{"formula": "Ge2STe", "sg": "Cm", "case": "-3% uniaxial strain along [010]", "xc": "DFT-PBEsol", "energy difference ΔE with respect to the unstrained lattice [meV/atom]": 5.526, "stress along the uniaxial loading direction (positive for tension) [GPa]": -2.526}